Computed values

| crystal | theory | calculated direct gap E_g,dir [eV] |
|---|---|---|
| CO2-V | GGA-PBE | 8.188 |